Simulation summary

- hexagonal MnSiN2 in P63/mmc, #194, in the MnCN2 lattice: LDA (remark: doubtful) spin polarisation near the Fermi level -28.47 %
- cubic MoBr3 in Pm-3m, #221: PBEsol (remark: not the ground state) spin polarisation near the Fermi level 78.16 %
- VIn3O6 in R3, spins ferromagnetic: LDA spin polarisation near the Fermi level 91.97 %, largest atomic spin magnetic moment 1.613 μ_B
- tetragonal NdPt2SiGe in I4mm, #107: PBEsol spin polarisation near the Fermi level 50.00 %, largest atomic spin magnetic moment 3.037 μ_B
- orthorhombic ordered VS0.5Se1.5 in Pmn21, #31: r2SCAN+rVV10 spin polarisation near the Fermi level 74.34 %, largest atomic spin magnetic moment 1.308 μ_B
- CaLa2RhO6 in R-3, -2.25% biaxial strain in the (0001) plane, other dimensions held: PBEsol spin polarisation near the Fermi level -83.02 %, largest atomic spin magnetic moment 0.533 μ_B, total energy per atom referenced to zero strain 14.42 meV atom⁻¹, average of the two in-plane principal stresses (tension taken as positive) -8.215 GPa
- MoS2 in Pa-3, at 2 GPa: r2SCAN+rVV10 (remark: doubtful) spin polarisation near the Fermi level -8.64 %
- pyrite-type MnTe2: rev-vdW-DF2 (remark: doubtful: differences from other cells or methods may come from unequal k-meshes, smearings or other settings) spin polarisation near the Fermi level -67.72 %
- hexagonal Ti3Pd2PtIn3 in P-62m, #189, ε_[0001] = +2.4%, uniaxial: r2SCAN (remark: doubtful) spin polarisation near the Fermi level 24.12 %, total energy per atom referenced to zero strain 3.529 meV atom⁻¹
- rhombohedral BaMoF6 in R-3, #148, shear strain of +1.12% between the [11-20] and [0001] directions: r2SCAN spin polarisation near the Fermi level 100 %, largest atomic spin magnetic moment 1.742 μ_B
- cubic CoPt7 in Fm-3m, #225, +2% equibiaxial strain in (001): LDA spin polarisation near the Fermi level -31.97 %, largest atomic spin magnetic moment 2.056 μ_B, MAE (positive for easy axis) -0.033 meV atom⁻¹, K_u -0.362 MJ/m³, μ_orb of the most magnetic element 0.018 μ_B, total energy per atom referenced to zero strain 11.18 meV atom⁻¹
- tetragonal Y3CoZn2 in P4/mmm, #123: optPBE-vdW spin polarisation near the Fermi level -9.78 %, largest atomic spin magnetic moment 0.886 μ_B, MAE (positive for easy axis) 0.004 meV atom⁻¹, K_u 0.032 MJ/m³, μ_orb of the most magnetic element 0.061 μ_B
- tetragonal Y2Co3RuGe4 in P-4m2, #115: r2SCAN spin polarisation near the Fermi level 11.84 %, G_VRH 72.06 GPa, isotropic Young's modulus in the Voigt–Reuss–Hill (VRH) scheme 183.6 GPa, single-crystal elastic constant C11 227.6 GPa, single-crystal elastic constant C12 79.56 GPa, single-crystal elastic constant C13 96.47 GPa
- tetragonal UMn2Ge2 in I4/mmm, #139: MS0 spin polarisation near the Fermi level 68.18 %, largest atomic spin magnetic moment 2.126 μ_B
- tetragonal Ag2Cu2O3 in I41/amd, #141: r2SCAN spin polarisation near the Fermi level 10.99 %
- Co3RuNi4Si4 in Pm: HSE06 spin polarisation near the Fermi level 0.15 %, largest atomic spin magnetic moment 1.655 μ_B
- tetragonal Ba2RuPbS6 in P4/mmm, #123, at 2 GPa: r2SCAN (remark: doubtful) spin polarisation near the Fermi level -52.28 %
- tetragonal Sc8Ru2ZnCd in I4/mmm, #139, in the Sc8Ru2ZnCu lattice: PBEsol spin polarisation near the Fermi level 9.37 %
- cubic Co2MnGa in Pm-3m, #221: SOGGA spin polarisation near the Fermi level 45.94 %, largest atomic spin magnetic moment 2.892 μ_B; vs observed: Co2MnGa (L21, Fm-3m): ordered moment 3 μB (for Mn)
- Y2Ni3MnGe4 in P-4m2, -1.6% biaxial strain in the (001) plane: PBEsol (remark: doubtful) spin polarisation near the Fermi level 12.63 %, total energy per atom referenced to zero strain 4.385 meV atom⁻¹
- tetragonal FePt4Pd in P4/mmm, #123, parallel spin alignment: PBEsol spin polarisation near the Fermi level -0.56 %, largest atomic spin magnetic moment 2.902 μ_B
- trigonal Ca3FeNb2O9 in P-3m1, #164: r2SCAN spin polarisation near the Fermi level -92.44 %, largest atomic spin magnetic moment 3.783 μ_B
- D019 Mn3Ge, ε_[0001] = +0.75%, uniaxial: r2SCAN (remark: doubtful) spin polarisation near the Fermi level -32.05 %
- tetragonal Cr2Co3 in I4/mmm, #139: r2SCAN (remark: doubtful) spin polarisation near the Fermi level -9.51 %, largest atomic spin magnetic moment 1.520 μ_B
- CuSnF6 in P-31c: mBEEF spin polarisation near the Fermi level -100 %, largest atomic spin magnetic moment 0.813 μ_B
- tetragonal Dy2Pt5Si2 in P4/mmm, #123: WC spin polarisation near the Fermi level -90.81 %, largest atomic spin magnetic moment 4.858 μ_B
- tetragonal Sc3CoCu2 in P4/mmm, #123: PBEsol (remark: doubtful) spin polarisation near the Fermi level 6.44 %
- CoPd5 in Cmmm, at 2.5 GPa: r2SCAN spin polarisation near the Fermi level -47.37 %, largest atomic spin magnetic moment 2.334 μ_B
- hexagonal Nb3VO6 in P6322, #182: PBEsol spin polarisation near the Fermi level 97.84 %, largest atomic spin magnetic moment 1.897 μ_B
- hexagonal NdAuAl in P-62m, #189, in the NdCuAl lattice: r2SCAN spin polarisation near the Fermi level 59.81 %, largest atomic spin magnetic moment 2.841 μ_B
- tetragonal Rb2VBr5 in I4mm, #107, ε_[001] = -0.8%, uniaxial: WC spin polarisation near the Fermi level 100 %, largest atomic spin magnetic moment 1.829 μ_B
- Cr5Ir in P4/mmm, at 2 GPa: PBEsol spin polarisation near the Fermi level 5.75 %